{"formula": "TaIr3Ba4O12", "sg": "R-3m, No. 166", "case": "absolute temperature 600 K", "xc": "r²SCAN", "frequency ω at which the normalized cumulative κL of 100 nm grains reaches 50% [cm-1]": 70, "frequency ω at which the normalized cumulative κL of 100 nm grains reaches 90% [cm-1]": 290}
{"formula": "Ag2Sr5O8", "sg": "I4/mmm, No. 139", "case": "absolute temperature 300 K", "xc": "r²SCAN", "frequency ω at which the normalized cumulative κL of 100 nm grains reaches 50% [cm-1]": 82, "frequency ω at which the normalized cumulative κL of 100 nm grains reaches 90% [cm-1]": 386}
{"formula": "MgCa5S6", "sg": "C2/m, No. 12", "case": "absolute temperature 600 K", "xc": "r²SCAN", "frequency ω at which the normalized cumulative κL of 100 nm grains reaches 50% [cm-1]": 97, "frequency ω at which the normalized cumulative κL of 100 nm grains reaches 90% [cm-1]": 229}
{"formula": "Ag3K3As2", "sg": "R-3m, No. 166", "case": "absolute temperature 300 K", "xc": "r2SCAN+rVV10", "frequency ω at which the normalized cumulative κL of 100 nm grains reaches 50% [cm-1]": 38, "frequency ω at which the normalized cumulative κL of 100 nm grains reaches 90% [cm-1]": 124}
{"formula": "CrSmS3", "sg": "Pnma, No. 62", "case": "absolute temperature 300 K", "xc": "r²SCAN", "frequency ω at which the normalized cumulative κL of 100 nm grains reaches 50% [cm-1]": 83, "frequency ω at which the normalized cumulative κL of 100 nm grains reaches 90% [cm-1]": 232}
{"formula": "AgIn5O8", "sg": "F-43m", "case": "at 600 K", "xc": "r²SCAN", "frequency ω at which the normalized cumulative κL of 100 nm grains reaches 50% [cm-1]": 101, "frequency ω at which the normalized cumulative κL of 100 nm grains reaches 90% [cm-1]": 313}
{"formula": "CoSb2O4", "sg": "P42/m", "case": "at 300 K", "xc": "r2SCAN+U", "frequency ω at which the normalized cumulative κL of 100 nm grains reaches 50% [cm-1]": 52, "frequency ω at which the normalized cumulative κL of 100 nm grains reaches 90% [cm-1]": 255}
{"formula": "CuCeCsS3", "sg": "Cmcm, No. 63", "case": "absolute temperature 600 K", "xc": "r2SCAN+rVV10", "frequency ω at which the normalized cumulative κL of 100 nm grains reaches 50% [cm-1]": 55, "frequency ω at which the normalized cumulative κL of 100 nm grains reaches 90% [cm-1]": 144}
{"formula": "Ca2Mn(PO4)2·2H2O", "sg": "P-1", "case": "at 300 K", "xc": "r2SCAN+U", "frequency ω at which the normalized cumulative κL of 100 nm grains reaches 50% [cm-1]": 87, "frequency ω at which the normalized cumulative κL of 100 nm grains reaches 90% [cm-1]": 223}
{"formula": "ordered Ba0.5Sr0.5S", "sg": "R-3m, No. 166", "case": "absolute temperature 600 K", "xc": "r2SCAN+rVV10", "frequency ω at which the normalized cumulative κL of 100 nm grains reaches 50% [cm-1]": 64, "frequency ω at which the normalized cumulative κL of 100 nm grains reaches 90% [cm-1]": 133}
{"formula": "α-Ta5Si3", "sg": "I4/mcm", "case": "at 600 K", "xc": "r²SCAN", "frequency ω at which the normalized cumulative κL of 100 nm grains reaches 50% [cm-1]": 79, "frequency ω at which the normalized cumulative κL of 100 nm grains reaches 90% [cm-1]": 184}
{"formula": "Cr4SrSe8", "sg": "R-3m, No. 166", "case": "absolute temperature 600 K", "xc": "r2SCAN+rVV10", "frequency ω at which the normalized cumulative κL of 100 nm grains reaches 50% [cm-1]": 44, "frequency ω at which the normalized cumulative κL of 100 nm grains reaches 90% [cm-1]": 99}
{"formula": "MgCaBaAsP", "sg": "Cmc2_1, No. 36", "case": "absolute temperature 300 K", "xc": "r2SCAN+rVV10", "frequency ω at which the normalized cumulative κL of 100 nm grains reaches 50% [cm-1]": 60, "frequency ω at which the normalized cumulative κL of 100 nm grains reaches 90% [cm-1]": 184}
{"formula": "SmBS3", "sg": "Pna2_1, No. 33", "case": "absolute temperature 600 K", "xc": "r²SCAN", "frequency ω at which the normalized cumulative κL of 100 nm grains reaches 50% [cm-1]": 41, "frequency ω at which the normalized cumulative κL of 100 nm grains reaches 90% [cm-1]": 101}
{"formula": "Cu3YS3", "sg": "R-3, No. 148", "case": "absolute temperature 300 K", "xc": "r²SCAN", "frequency ω at which the normalized cumulative κL of 100 nm grains reaches 50% [cm-1]": 45, "frequency ω at which the normalized cumulative κL of 100 nm grains reaches 90% [cm-1]": 94}
{"formula": "CdSeO4·H2O", "sg": "P2_1/c, No. 14", "case": "absolute temperature 300 K", "xc": "r²SCAN", "frequency ω at which the normalized cumulative κL of 100 nm grains reaches 50% [cm-1]": 39, "frequency ω at which the normalized cumulative κL of 100 nm grains reaches 90% [cm-1]": 102}
{"formula": "ordered Cd0.5Zn0.5O", "sg": "Pmn2_1, No. 31", "case": "absolute temperature 300 K", "xc": "r²SCAN", "frequency ω at which the normalized cumulative κL of 100 nm grains reaches 50% [cm-1]": 68, "frequency ω at which the normalized cumulative κL of 100 nm grains reaches 90% [cm-1]": 167}
{"formula": "CuYS2", "sg": "P2/m, No. 10", "case": "absolute temperature 300 K", "xc": "r²SCAN", "frequency ω at which the normalized cumulative κL of 100 nm grains reaches 50% [cm-1]": 53, "frequency ω at which the normalized cumulative κL of 100 nm grains reaches 90% [cm-1]": 148}
{"formula": "IrNi2CuO6", "sg": "R3, No. 146", "case": "absolute temperature 600 K", "xc": "r2SCAN+U", "frequency ω at which the normalized cumulative κL of 100 nm grains reaches 50% [cm-1]": 82, "frequency ω at which the normalized cumulative κL of 100 nm grains reaches 90% [cm-1]": 190}
{"formula": "LaMg2ZnP3", "sg": "P63/mmc", "case": "at 600 K", "xc": "r²SCAN", "frequency ω at which the normalized cumulative κL of 100 nm grains reaches 50% [cm-1]": 82, "frequency ω at which the normalized cumulative κL of 100 nm grains reaches 90% [cm-1]": 183}
{"formula": "lithium aluminum diselenide (LiAlSe2)", "sg": "Pna2_1, No. 33", "case": "absolute temperature 300 K", "xc": "r²SCAN", "frequency ω at which the normalized cumulative κL of 100 nm grains reaches 50% [cm-1]": 54, "frequency ω at which the normalized cumulative κL of 100 nm grains reaches 90% [cm-1]": 116}
{"formula": "bixbyite-type dipraseodymium trioxide", "case": "absolute temperature 300 K", "xc": "r²SCAN", "frequency ω at which the normalized cumulative κL of 100 nm grains reaches 50% [cm-1]": 63, "frequency ω at which the normalized cumulative κL of 100 nm grains reaches 90% [cm-1]": 138}
{"formula": "CsMgH3", "sg": "R-3m", "case": "at 300 K", "xc": "r²SCAN", "frequency ω at which the normalized cumulative κL of 100 nm grains reaches 50% [cm-1]": 45, "frequency ω at which the normalized cumulative κL of 100 nm grains reaches 90% [cm-1]": 161}
{"formula": "MnP2S6", "sg": "C2, No. 5", "case": "absolute temperature 600 K", "xc": "r2SCAN+rVV10", "frequency ω at which the normalized cumulative κL of 100 nm grains reaches 50% [cm-1]": 67, "frequency ω at which the normalized cumulative κL of 100 nm grains reaches 90% [cm-1]": 133}